Q: What does AMSET (on HSE06's bands) give for SrPb4Te5 [Immm, #71] (wavelength: 850, thickness: 600, diameter: 5, bias: 1.2, gap: HSE06, bands: hse06)?
A: The mobility of electrons in the photodiode is 410.7 cm²/(V s) and the mobility of holes in the photodiode is 162.1 cm²/(V s).